Calculated properties

oxidation of the Si–H bond in the silicon cluster model SiH(SiH3)2–H by aqueous Cl2, concerted oxidation with 3 additional explicit waters, etchant concentration 1 mol L⁻¹ by ωB97M-V/SMD//B3LYP-D4 (remark: this method missed its lab check) → free energy of activation ΔG_act (25 °C, max. rise from reactants or any prior minimum) 52.8 kJ mol⁻¹, decadic logarithm of the Eyring–Polanyi rate per bond in s⁻¹ at 25 °C with etchant at 1 mol dm⁻³ 3.5, log_10 of the per-bond second-order Eyring rate constant (M⁻¹ s⁻¹) at 25 °C in the dilute limit 3.5
Cu in Fm-3m, no. 225, C trapped at a vacancy, C neighboring 5 Cu, incl. vacancy formation, μ_C from CH4 with H2 as product by r2SCAN+rVV10 on rescaled r2SCAN geometries (remark: not checked against measurements) → solution energy without ZPE correction 4.92 eV, impurity solution energy after r2SCAN zero-point correction 4.34 eV
the gas-phase dissociative electron attachment e⁻ + GeCl3(OMe) → GeCl2(OMe)⁻ + Cl by PBE0-D3(BJ)//ωB97X-D3(BJ) (remark: not checked against measurements) → Eth (thermochemical, 0 K) 0.40 eV
adsorbate-free Rh(111), Ga atom (in C2H5Ga; bonded to C, and to 3 Rh of the surface) of reacted GaEt3 (split into C2H5Ga (on Rh) and 2 × C2H5 (on Rh)), 1.01 nm⁻² coverage by PBEsol ΔSCF on r2SCAN+rVV10 geometries (remark: its lab check passed, but had no case like this; its calibration, in a metal, may not carry over; other products may be lower) → EB(Ga 2p3/2) (EF = 0, calibrated to one experimental line) 1116.06 eV
O on Se's site beside a vacancy of Se across the layer in free-standing monolayer 2H-WSe2 by HSE06 (remark: a lower bound, as the guest's own compounds aren't counted; not checked against measurements) → energy of formation when neutral, tungsten-rich, taking oxygen from O2 gas -0.57 eV, energy of formation when neutral, selenium-rich, taking oxygen from O2 gas 1.37 eV
MoOI3* → MoI3* + O* on Mo(110) by rev-vdW-DF2 (remark: further bonds break past the saddle) → breaking Mo-O bond distance at the TS 2.69 angstrom, imaginary frequency of the transition state (magnitude, rigid slab) 20 cm⁻¹, q_ads(TS), net Bader charge -1.97 e, ZPE difference between transition state and initial state -0.01 eV
the gas-phase dissociative ionization e⁻ + CFCl3 → CFCl2 + Cl⁺ + 2 e⁻ by PBE0-D3(BJ)//ωB97X-D3(BJ) → Eth (thermochemical, 0 K) 16.06 eV
O-vacancy defect in amorphous Ga2O3, 180-atom supercell, sample 5 by r²SCAN (remark: a learned potential made the glass; not checked against measurements; the RPA puts such levels lower in energy; corrected for the glass's own relaxation) → depth of the thermodynamic transition level ε(+2/0) below the CBM, using the most stable site for each charge -0.02 eV
reaction Cd(OH)(g) → Cd(g) + OH(g) by ωB97M-V//ωB97X-D3(BJ) (remark: not checked against measurements) → bond strength (BDE, 0 K) 1.41 eV
Si–C bond scission in SiF3-CH3, a molecular model of low-k organosilicate glass, via acidic hydrolysis with H3O⁺ in water, 1 further explicit water, etchant at 1 mol/L, associative path by DLPNO-CCSD(T)/CBS//B3LYP-D4 plus ωB97M-V/SMD solvation (remark: this method missed its lab check; the change with temperature is unreliable; with so few waters the separated reactants lie too high, so the etchant seems too reactive) → decadic logarithm of the Eyring–Polanyi rate per bond in s⁻¹ at 80 °C with etchant at 1 mol dm⁻³ -19.6, decadic logarithm of the Eyring–Polanyi rate per bond in s⁻¹ at 160 °C with etchant at 1 mol dm⁻³ -15.0
baddeleyite-type HfO2, oxygen divacancy (Va(O)–Va(O)), charge +1, spin 1/2, on the O site with 4 Hf at a mean 2.20 Å and the O site with 3 Hf at a mean 2.08 Å, about C1 symmetry, nucleus: O with 4 Hf at 2.16 to 2.27 Å, 6.05 Å from the atom with the most spin by r2SCAN on HSE06 geometries → CQ(¹⁷O) -0.95 MHz, Voronoi spin population of the atom 0.008 electrons
gas-phase bond fission of C2Cl4 yielding CCl2CCl + Cl, parent molecule: tetrachloroethylene by ωB97M-V//ωB97X-D3(BJ) (remark: not checked against measurements) → bond strength (BDE, 0 K) 3.86 eV